{"formula": "monoclinic ZrO2", "case": "N–Si complex (N_O–Si_Zr), charge 0, spin 1/2, on the O site with 4 Zr at a mean 2.21 Å, about C1 symmetry, nucleus: Zr with 6 O at 2.00 to 2.27 Å and 1 N at 2.86 Å, 2.86 Å from the atom with the most spin", "xc": "PBEsol on HSE06 geometries", "remark": "this charge is never the stable one; the isotropic part is numerically unsure by about 3 MHz; the isotropic part lacks core polarization", "isotropic component of the ⁹¹Zr hyperfine tensor [MHz]": -0.74}